Formula	Symmetry	Theory	Computed electronic band gap [eV]
Ti2MoSi6	C222	HSE	0.00
TiNbRu2	C2/m, No. 12	GGA-PBEsol	0.00